First-principles data

compound & method & remark & energy difference ΔE with respect to the trigonal prismatic 2H phase [meV atom⁻¹] \\
\hline
1T-MoTe₂ & hybrid DFT (HSE06) & doubtful: it includes the strain energy of another functional's geometry & 223.9 \\
Td-WSe₂ & DFT (LDA) & - & 105.2 \\